Simulation summary

Calculations on the reaction O-BCl2* + H2 → O-BHCl* + HCl (co-reactant's ligand exchange; following O-H* + BCl3 → O-BCl2* + HCl; the grafted B is bonded to one O of the surface) on (101) face of α-cristobalite (SiO$_{2}$) bearing 4.9 single silanols (≡Si–OH) per square nanometre (calculated in a cell of 1.63 square nanometers) with r2SCAN+rVV10 yield a vacuum-aligned highest occupied eigenvalue of the slab in the final state without any gas-phase product of -8.34 eV, an E$_{LUMO}$ of the reacted slab vs. vacuum (any gas-phase product removed) of -1.63 eV and a change in outward dipole moment per cell from the pre-reaction to the post-reaction surface (any gaseous product removed) of 0.00 e Å.

With r2SCAN on r2SCAN+rVV10 geometries, we obtain for an F atom (bonded to Hf of the surface; one of 2 alike) of reacted NF3 (split into NO (with O from the slab, with no bond to the surface) and 3 × F (on Hf)) on F-terminated amorphous HfO$_{2}$ (6.7 F nm⁻²) (coverage = 0.84/nm2) (remark: one small patch, and a learned potential made the glass; the surface is metastable, as it has a lower form; other products may be lower) a Bader atomic charge q(F) in the electronic ground state of -0.69 e, a net Bader charge of the core-ionized fluorine atom, core-hole charge included of 0.01 e, an adsorbate Bader electron gain in the core-hole state (overstates charge transfer) of 0.29 and an initial-state F 1s CLS range over like atoms (max − min) of 0.30 eV.